Simulation summary

r2SCAN predicts that CuMg2(AsO4)2 in P-1 has a bulk over shear modulus of 1.88, a longitudinal sound speed of 5.74 km/s, a transverse sound speed of 3.20 km/s, a mean sound speed of 3.57 km/s, a Debye temperature of 464 K and a minimum lattice thermal conductivity of 1.3 W/(m K). r2SCAN gives Ga2Al in P4/mmm (remark: metallic, and in good metals electrons carry most of the heat) a bulk over shear modulus of 7.55, a longitudinal sound speed of 3.68 km/s, a transverse sound speed of 1.23 km/s, a mean sound speed of 1.40 km/s, a Debye temperature of 160 K and a minimum lattice thermal conductivity of 0.50 W/(m K). r2SCAN predicts that Sc6BS5 in C2/m (remark: metallic, and in good metals electrons carry most of the heat) has a bulk over shear modulus of 1.42, a longitudinal sound speed of 7.49 km/s, a transverse sound speed of 4.51 km/s, a mean sound speed of 4.99 km/s, a Debye temperature of 574 K and a minimum lattice thermal conductivity of 1.4 W/(m K). r2SCAN gives NdMo6Se8 in R-3 (remark: metallic, and in good metals electrons carry most of the heat) a bulk over shear modulus of 1.97, a longitudinal sound speed of 4.26 km/s, a transverse sound speed of 2.34 km/s, a mean sound speed of 2.61 km/s, a Debye temperature of 282 K and a minimum lattice thermal conductivity of 0.65 W/(m K). r2SCAN gives ScNbMn4 in R3m (remark: metallic, and in good metals electrons carry most of the heat) a bulk over shear modulus of 0.87, a longitudinal sound speed of 5.20 km/s, a transverse sound speed of 3.50 km/s, a mean sound speed of 3.82 km/s, a Debye temperature of 455 K and a minimum lattice thermal conductivity of 1.1 W/(m K). r²SCAN+rVV10 gives AgAl2Se4 in I-4 (remark: metallic, and in good metals electrons carry most of the heat) a bulk over shear modulus of 4.39, a longitudinal sound speed of 3.24 km/s, a transverse sound speed of 1.35 km/s, a mean sound speed of 1.53 km/s, a Debye temperature of 156 K and a minimum lattice thermal conductivity of 0.39 W/(m K). r2SCAN gives TiRhPd2 in P4/mmm (remark: metallic, and in good metals electrons carry most of the heat) a bulk over shear modulus of 2.18, a longitudinal sound speed of 5.76 km/s, a transverse sound speed of 3.08 km/s, a mean sound speed of 3.44 km/s, a Debye temperature of 420 K and a minimum lattice thermal conductivity of 1.1 W/(m K). r2SCAN predicts that Ca3SiO4Cl2 in P21/c has a bulk over shear modulus of 1.49, a longitudinal sound speed of 5.57 km/s, a transverse sound speed of 3.31 km/s, a mean sound speed of 3.67 km/s, a Debye temperature of 423 K and a minimum lattice thermal conductivity of 1.0 W/(m K). r2SCAN gives Ta2Nb3In in P4/mmm (remark: metallic, and in good metals electrons carry most of the heat) a bulk over shear modulus of 3.03, a longitudinal sound speed of 4.63 km/s, a transverse sound speed of 2.21 km/s, a mean sound speed of 2.49 km/s, a Debye temperature of 280 K and a minimum lattice thermal conductivity of 0.72 W/(m K). r²SCAN+rVV10 gives La3BiO4Br4 in Pmm2 a bulk over shear modulus of 1.61, a longitudinal sound speed of 3.78 km/s, a transverse sound speed of 2.20 km/s, a mean sound speed of 2.44 km/s, a Debye temperature of 263 K and a minimum lattice thermal conductivity of 0.60 W/(m K). r2SCAN predicts that SrVTeO6 in P312 has a bulk over shear modulus of 2.33, a longitudinal sound speed of 5.79 km/s, a transverse sound speed of 3.02 km/s, a mean sound speed of 3.38 km/s, a Debye temperature of 421 K and a minimum lattice thermal conductivity of 1.1 W/(m K). r²SCAN+rVV10 gives IrV2S6 in P-1 a bulk over shear modulus of 1.72, a longitudinal sound speed of 4.01 km/s, a transverse sound speed of 2.29 km/s, a mean sound speed of 2.55 km/s, a Debye temperature of 288 K and a minimum lattice thermal conductivity of 0.69 W/(m K). r2SCAN gives NaBa3AuO6 in R-3c a bulk over shear modulus of 1.99, a longitudinal sound speed of 4.73 km/s, a transverse sound speed of 2.59 km/s, a mean sound speed of 2.89 km/s, a Debye temperature of 340 K and a minimum lattice thermal conductivity of 0.86 W/(m K). r²SCAN+rVV10 gives Na2CeSb2Se6 in C2/m a bulk over shear modulus of 1.70, a longitudinal sound speed of 3.40 km/s, a transverse sound speed of 1.95 km/s, a mean sound speed of 2.17 km/s, a Debye temperature of 213 K and a minimum lattice thermal conductivity of 0.44 W/(m K). r2SCAN predicts that InF2 in C2/c has a bulk over shear modulus of 1.45, a longitudinal sound speed of 3.21 km/s, a transverse sound speed of 1.92 km/s, a mean sound speed of 2.13 km/s, a Debye temperature of 249 K and a minimum lattice thermal conductivity of 0.61 W/(m K). r²SCAN+rVV10 gives CsHoS2 in P63/mmc a bulk over shear modulus of 1.67, a longitudinal sound speed of 4.06 km/s, a transverse sound speed of 2.34 km/s, a mean sound speed of 2.60 km/s, a Debye temperature of 254 K and a minimum lattice thermal conductivity of 0.53 W/(m K). r²SCAN+rVV10 gives BiSn4Te2Se in P2/m (remark: metallic, and in good metals electrons carry most of the heat) a bulk over shear modulus of 2.33, a longitudinal sound speed of 3.38 km/s, a transverse sound speed of 1.76 km/s, a mean sound speed of 1.97 km/s, a Debye temperature of 189 K and a minimum lattice thermal conductivity of 0.40 W/(m K). r²SCAN+rVV10 gives Y2ScTe4 in C2/m a bulk over shear modulus of 1.75, a longitudinal sound speed of 3.77 km/s, a transverse sound speed of 2.15 km/s, a mean sound speed of 2.39 km/s, a Debye temperature of 225 K and a minimum lattice thermal conductivity of 0.45 W/(m K). r2SCAN gives MgRu2Si in Cmcm (remark: metallic, and in good metals electrons carry most of the heat) a bulk over shear modulus of 2.07, a longitudinal sound speed of 6.01 km/s, a transverse sound speed of 3.25 km/s, a mean sound speed of 3.63 km/s, a Debye temperature of 447 K and a minimum lattice thermal conductivity of 1.2 W/(m K). r2SCAN predicts that Y4ZnGe3 in Pmm2 (remark: metallic, and in good metals electrons carry most of the heat) has a bulk over shear modulus of 1.48, a longitudinal sound speed of 5.13 km/s, a transverse sound speed of 3.06 km/s, a mean sound speed of 3.39 km/s, a Debye temperature of 354 K and a minimum lattice thermal conductivity of 0.77 W/(m K). r2SCAN predicts that YAB (YAl3(BO3)4) in R32 has a bulk over shear modulus of 2.24, a longitudinal sound speed of 9.35 km/s, a transverse sound speed of 4.95 km/s, a mean sound speed of 5.53 km/s, a Debye temperature of 792 K and a minimum lattice thermal conductivity of 2.5 W/(m K). In the lab, YAl3(BO3)4 (R32) shows a Debye temperature of 820 K (calorimetric, approximate, from specific heat at 1.5-25 K). r2SCAN gives LaRhTe in P3m1 (remark: metallic, and in good metals electrons carry most of the heat) a bulk over shear modulus of 6.51, a longitudinal sound speed of 3.70 km/s, a transverse sound speed of 1.32 km/s, a mean sound speed of 1.50 km/s, a Debye temperature of 154 K and a minimum lattice thermal conductivity of 0.42 W/(m K). r2SCAN gives Bi6ZnO8(SO4)2 in C2 a bulk over shear modulus of 1.82, a longitudinal sound speed of 3.48 km/s, a transverse sound speed of 1.96 km/s, a mean sound speed of 2.18 km/s, a Debye temperature of 267 K and a minimum lattice thermal conductivity of 0.69 W/(m K). r2SCAN predicts that Sr2MgAg4Zn3 in P-4m2 (remark: metallic, and in good metals electrons carry most of the heat) has a bulk over shear modulus of 3.67, a longitudinal sound speed of 3.44 km/s, a transverse sound speed of 1.54 km/s, a mean sound speed of 1.73 km/s, a Debye temperature of 183 K and a minimum lattice thermal conductivity of 0.46 W/(m K). r2SCAN predicts that Ca8AgN4 in I4/m (remark: metallic, and in good metals electrons carry most of the heat) has a bulk over shear modulus of 2.16, a longitudinal sound speed of 5.28 km/s, a transverse sound speed of 2.83 km/s, a mean sound speed of 3.16 km/s, a Debye temperature of 338 K and a minimum lattice thermal conductivity of 0.79 W/(m K). r2SCAN gives Sc8CoPt2 in C2/m (remark: metallic, and in good metals electrons carry most of the heat) a bulk over shear modulus of 2.41, a longitudinal sound speed of 4.60 km/s, a transverse sound speed of 2.38 km/s, a mean sound speed of 2.66 km/s, a Debye temperature of 291 K and a minimum lattice thermal conductivity of 0.70 W/(m K). r2SCAN predicts that PdAu2Zn in I4/mmm (remark: metallic, and in good metals electrons carry most of the heat) has a bulk over shear modulus of 5.74, a longitudinal sound speed of 3.53 km/s, a transverse sound speed of 1.33 km/s, a mean sound speed of 1.51 km/s, a Debye temperature of 178 K and a minimum lattice thermal conductivity of 0.54 W/(m K). r2SCAN predicts that NiPd2Cu2 in C2/m (remark: metallic, and in good metals electrons carry most of the heat) has a bulk over shear modulus of 3.14, a longitudinal sound speed of 4.90 km/s, a transverse sound speed of 2.32 km/s, a mean sound speed of 2.61 km/s, a Debye temperature of 332 K and a minimum lattice thermal conductivity of 0.97 W/(m K). r²SCAN+rVV10 predicts that P in P2/m has a bulk over shear modulus of 1.44, a longitudinal sound speed of 5.05 km/s, a transverse sound speed of 3.04 km/s, a mean sound speed of 3.36 km/s, a Debye temperature of 367 K and a minimum lattice thermal conductivity of 0.83 W/(m K). In the lab, P (red) shows a Debye temperature of 325 K (0 K). r2SCAN gives YZr4Zn5 in P4/mmm (remark: metallic, and in good metals electrons carry most of the heat) a bulk over shear modulus of 2.09, a longitudinal sound speed of 4.95 km/s, a transverse sound speed of 2.68 km/s, a mean sound speed of 2.99 km/s, a Debye temperature of 333 K and a minimum lattice thermal conductivity of 0.80 W/(m K). r2SCAN gives YScNiRu in P4mm (remark: metallic, and in good metals electrons carry most of the heat) a bulk over shear modulus of 2.16, a longitudinal sound speed of 5.20 km/s, a transverse sound speed of 2.78 km/s, a mean sound speed of 3.10 km/s, a Debye temperature of 355 K and a minimum lattice thermal conductivity of 0.88 W/(m K). r2SCAN predicts that BiMg2VO6 in Pnma has a bulk over shear modulus of 2.02, a longitudinal sound speed of 5.33 km/s, a transverse sound speed of 2.91 km/s, a mean sound speed of 3.24 km/s, a Debye temperature of 409 K and a minimum lattice thermal conductivity of 1.1 W/(m K).